Calculations on the metal atom (of those within 4 Å) whose 1s level changes most at an O vacancy (charge +2) in amorphous In-Ga oxide (In:Ga = 1:1) with LAK ΔSCF on r2SCAN geometries (remark: not checked against measurements; a learned potential made the glass; some sites include a lasting rearrangement of the glass) yield a scatter (1σ) of the core-level Ga 2p binding-energy shift (over 11 sites where that is Ga) of 0.47 eV.